{"formula": "clean silicon (001) 2×1 surface under an equibiaxial in-plane strain of +1.5%", "case": "reaction Si2H6(g) → Si2H5* + H* (dissociative adsorption) at the two atoms of one dimer (bare Si and bare Si), 2.44 nm² cell", "xc": "r²SCAN+rVV10", "ZPE correction to the activation barrier, relative to the adsorbed state [eV]": -0.02, "zero-point vibrational energy (ZPVE) correction to the TS energy, relative to the separated reactants [eV]": 0.00, "ZPE(adsorbed state before reaction) − ZPE(separated reactants) [eV]": 0.02, "ZPE correction to the reaction energy, separated reactants → product [eV]": 0.04}
{"formula": "α-cristobalite SiO2(101) with 4.9 Q3 silanols (single Si-OH) per nm²", "case": "reaction O-AlMe2* + H → O-AlMe(CH2)* + H2 (hydrogen abstraction by a radical; following O-H* + AlMe3 → O-AlMe2* + CH4; the grafted Al is bonded to one O and one OH of the surface), 1.63 nm² cell", "xc": "r²SCAN+rVV10", "ZPE correction to the activation barrier, relative to the adsorbed state [eV]": -0.08, "zero-point vibrational energy (ZPVE) correction to the TS energy, relative to the separated reactants [eV]": -0.04, "ZPE(adsorbed state before reaction) − ZPE(separated reactants) [eV]": 0.03, "zero-point energy correction to the reaction energy from the separated reactants to the separated products [eV]": -0.08}
{"formula": "clean Si0.5Ge0.5(001)-(2×1)", "case": "reaction SiH4(g) → SiH3* + H* (dissociative adsorption) at the two atoms of one dimer (bare Si and bare Si), 2.46 nm² cell", "xc": "r²SCAN+rVV10", "remark": "one random arrangement of the alloy", "ZPE correction to the activation barrier, relative to the adsorbed state [eV]": -0.02, "zero-point vibrational energy (ZPVE) correction to the TS energy, relative to the separated reactants [eV]": 0.02, "ZPE(adsorbed state before reaction) − ZPE(separated reactants) [eV]": 0.04, "ZPE correction to the reaction energy, separated reactants → product [eV]": 0.06}